a-In–Ga–Zn–O with cation ratio In:Ga:Zn = 1:1:2, O atom (bonded to 2 In, 1 Ga and 1 Zn; 2.99 Å from the defect) at an O vacancy with one H 3.1 Å away (charge -1; as H on metal; the missing O was bonded to 1 In, 1 Ga and 2 Zn; the metals nearest to the vacant site are In at 1.7 Å, In at 2.1 Å, Zn at 2.2 Å, Ga at 2.7 Å and Zn at 3.2 Å) | HSE06 on r2SCAN geometries (remark: such values missed their lab check; a learned potential made the glass; metals trap two of the electrons, and in HSE06 such forms are almost never as stable as charge +1; includes a lasting rearrangement of the glass) | quadrupole coupling C_Q of ¹⁷O: -2.89 MHz
W_i in amorphous Si2N2O, charge state +3, EF at midgap, averaged over the lowest-energy site of each cell | DFT-r2SCAN (remark: not checked against measurements; a learned potential made the glass; the guest binds to a flaw of the glass in some cells) | solution energy (against bulk W): 7.26 eV | solution energy (against a free W atom): -0.67 eV
W at the Σ9 (221)[1-10] symmetric tilt boundary in body-centred cubic Mo, replacing Mo, 3.36 solute atoms per nm² | PBEsol + Landauer transport (remark: the same calculation in r2SCAN missed its lab check on pure metals' clean boundaries; the solute hardly binds there; the solute's site lies off the boundary plane; may not be converged) | specific resistance added to the clean boundary's: 0.001 fΩ m² | specific resistance: 0.846 fΩ m² | mean electron reflection probability: 51.2 % | Landauer conductance per area: 0.6044 ×10¹⁵ S/m²
Ga2O3 in the amorphous state, O atom (bonded to 3 Ga at 1.79 to 1.92 Å), defect-free, melt-quenched sample 5 | HSE06 on r2SCAN geometries (remark: such values missed their lab check; a learned potential made the glass) | quadrupole coupling C_Q of ¹⁷O: 4.69 MHz
amorphous HfO2 bearing F, in a rearranged configuration, recoil ejection of HfF4 from the surface, HfF4 incl. shared ligands, outward surface-normal kick, 2 Hf-O, 3 F-Hf surface bonds, Hf 1.90 Å below the top atom, 1.19 nm² cell, 0 K | PBEsol on r2SCAN geometries (remark: not checked against measurements; a learned potential made the glass) | frozen-atom removal energy (to take neutral HfF4 far away with every atom frozen): 12.18 eV
cubic diamond (C), (Be_C + B_C) complex, charge state -1 | DFT-r2SCAN (remark: such values missed their lab check; one k-point can split like atoms by about 0.3 eV) | initial-state C 1s binding-energy shift from the perfect crystal (mean over 3 atoms 2.0 Å from the defect's centre, the lower in value of 2 sorts there): -2.90 eV | initial-state C 1s binding-energy shift from the perfect crystal (mean over 3 atoms 2.0 Å from the defect's centre, the higher in value of 2 sorts there): -1.64 eV | initial-state C 1s binding-energy shift from the perfect crystal (mean over 2 atoms 2.7 Å from the defect's centre, the lower in value of 2 sorts there): -1.05 eV | initial-state C 1s binding-energy shift from the perfect crystal (mean over 2 atoms 2.7 Å from the defect's centre, the higher in value of 2 sorts there): -0.85 eV | initial-state C 1s binding-energy shift from the perfect crystal (mean over 3 atoms 3.1 Å from the defect's centre): -0.70 eV | initial-state C 1s binding-energy shift from the perfect crystal (mean over 3 atoms 3.2 Å from the defect's centre): -0.42 eV
hydroxylated monoclinic ZrO2(-111), with 4.5 bridging OH per nm², surface O atom (bonded to 3 Zr, and to Hf of the adsorbate; 0.8 Å below the adsorbate-free surface's top heavy atom) beside intact adsorbed Hf(NEtMe)4, coverage 0.75 per nm² | r2SCAN on r2SCAN+rVV10 geometries (remark: at best metastable, as a reacted form is lower; a bond of the surface opens) | Bader charge of O (ground state): -1.36 e | Bader charge of O (with the core hole, counting its charge): -0.84 e
rock salt Zn0.67Mg0.33O with In on 12.5% of the cation sites and compensating vacancies on 6.25% of the cation sites, stress-free, one quasi-random Zn23Mg16In6O48 cell | r2SCAN+rVV10 | mean Bader charge of Zn: 1.32 e | mean Bader charge of Mg: 1.75 e | mean Bader charge of In: 1.91 e | mean Bader charge of O: -1.45 e